First-principles data

Within r2SCAN+rVV10, Pnma Ni3B(001) on I4/mcm Cr5B3(112) is found to have an ideal work of separation of 5.28 J/m2, a shortest distance across the interface of 1.93 Å and a work function difference (Ni3B minus Cr5B3) of 0.16 eV.
Within r²SCAN, the 1L molybdenum disulfide/Al2Be2O5 interface (remark: a learned potential made the glass; this method failed its lab check) is found to have a density ρ of the insulating film of 2.587 g/cm3 and an ε∞ of the gate dielectric of 2.564.
Within r2SCAN+rVV10 with HSE06 band edges, rhombohedral Bi2GeTe4(0001)/tetragonal barium peroxide (001) is found to have a VBO (Bi2GeTe4 relative to BaO2) of 0.59 eV.
Within r2SCAN+rVV10, P4/mmm MnGa(001) on C2/m Ni3Sn4(001) is found to have an ideal work of separation of 3.27 J/m2 and a shortest distance across the interface of 2.56 Å.
Within r2SCAN+rVV10, a cubic BaMoO3(110)/ferroelectric orthorhombic zirconia(110) stack (remark: this method failed a lab check: work of separation) is found to have an ideal work of separation of 2.03 J/m2.
Within r²SCAN, the zinc selenide (001)–VNi3 interface is found to have an areal energy density of the interface of 1.34 J/m2.
Within a dielectric-dependent hybrid+SOC, the junction between Sr0.5Pb0.5Hf0.25Ge0.75O3 and YIn0.25Al0.75O3, pseudomorphic on Sr0.5Pb0.5Hf0.25Ge0.75O3(001) is found to have a VBO (Sr0.5Pb0.5Hf0.25Ge0.75O3 relative to YIn0.25Al0.75O3) of 0.868 eV, a theoretical bandgap of Sr0.5Pb0.5Hf0.25Ge0.75O3 of 3.590 eV and a theoretical bandgap of YIn0.25Al0.75O3 of 6.940 eV.
Within HSE06 with r2SCAN's spin-orbit shift, 1L-tungsten sulfoselenide/1L-tin monosulfide is found to have a theoretical bandgap of SnS of 2.126 eV and a theoretical bandgap of WSeS of 1.904 eV.
a cubic YbHg(110)/cubic indium antimonide (110) stack was studied in r2SCAN+rVV10 with HSE06 band edges (remark: this method failed a lab check: a barrier's change between two metals on one substrate), where its n-type Schottky barrier equals -0.13 eV and its p-type Schottky barrier equals 0.21 eV.
an orthorhombic SrSn(001)/tetragonal barium orthoplumbate (112) stack was studied in r2SCAN+rVV10, where its shortest distance across the interface equals 2.06 Å and its interface dipole Δ equals -0.07 eV.
Within r2SCAN with HSE06 band edges, the c-BN(001)–Pt3Si interface (remark: this method failed its lab check) is found to have an n-type Schottky barrier of 3.20 eV and a p-type Schottky barrier of 2.58 eV.
Within r2SCAN+rVV10, a cubic LaNi2(100)/tetragonal zinc diphosphide (001) stack (remark: this method failed a lab check: work of separation) is found to have an ideal work of separation of 2.18 J/m2.